DFT results

- non-crystalline HfO₂ with 6.7 surface OH groups per square nanometer, reaction Hf(NMe2)4 → HfC8H24N4(H)* (in which the surface's O-H bond parts, with what it took from the surface in brackets; Hf(NMe2)4 = tetrakis(dimethylamido)hafnium) at a full inhibitor layer of (dimethylamino)dimethyl(3,3,3-trifluoropropyl)silane (bound by SiMe2(C2H4CF3)(NMe2) + H* → SiC5H10F3* + C2H7N; 1.7 per nm²), 1.19 nm² slab cell, gas phase at 10 Pa: transition-state theory on HSE06-D3(BJ)//r2SCAN+rVV10 (remark: not checked against measurements; a product has no bond to the surface, and might desorb; one patch of a glass that a learned potential made; the product can fall back, so it assumes a further step that takes 1 s; with estimated vibrations) log10 of the net turnover frequency in s⁻¹ at 150 °C, neglecting competing reactions -20.0, log10 of the net turnover frequency in s⁻¹ at 250 °C, neglecting competing reactions -20.2, log10 of the net turnover frequency in s⁻¹ at 350 °C, neglecting competing reactions -20.3